Calculations on Zr₂ZnSb₃ (P-4m2) with r²SCAN yield a Zr 4d orbital occupancy per atom of 3.3, an E_F-referenced center of mass of the occupied Zr 4d partial DOS of -1.99 eV, a Zn 3d orbital occupancy per atom of 10, an E_F-referenced center of mass of the occupied Zn 3d partial DOS of -7.36 eV, a Sb 5s orbital occupancy per atom of 1.6 and an E_F-referenced center of mass of the occupied Sb 5s partial DOS of -9.39 eV.
Calculations on C₁₆H₁₀F₄I₂N₆O₂ (P-1) with r²SCAN+rVV10 yield a valence-band hole effective mass at an angle of 4° to a of 1.6 m_0 and an effective hole mass at 6 degrees from the direction perpendicular to the a–c plane of 7.2 m_0.
Calculations on Nb₂IrPd (P4/mmm) with r²SCAN yield a shear modulus μ of 95.8 GPa, an elastic modulus (E) of 253 GPa, a ν of 0.32, a density of 12.6 g cm⁻³, a K of 232 GPa and a universal elastic anisotropy (A_U) of 1.5.
Calculations on C₅H₄NI (Fdd2) with r²SCAN+rVV10 yield an I quadrupolar coupling constant C_Q (absolute value) of 1880 MHz and a highest NQR transition frequency for I of 563 MHz.